Simulation summary

formula	symmetry	theory	computed energy gap [eV]
rhombohedral SiSb$_{2}$Te$_{4}$	R-3m, rhombohedral	HSE06	0.40
LaGeAl3	I4mm	OFR2	0.00